DFT results

r²SCAN+rVV10 gives VAg₂Se₄ (P4̄2m) a ρ × λ (worst axis) of 33.6 ×10⁻¹⁶ Ω m².

DFT (r2SCAN) gives the 121Sb Mössbauer spectrum of ZnBaSbF₇ (P2₁/c) an isomer shift (IS) at the Sb site relative to InSb of -8.94 mm/s, a Sb quadrupole interaction eQV_zz of 9.89 mm/s, a zz component of the Sb electric-field-gradient tensor in its principal axis system of -22.6 ×10²¹ V/m² and a η of the EFG at Sb of 0.24.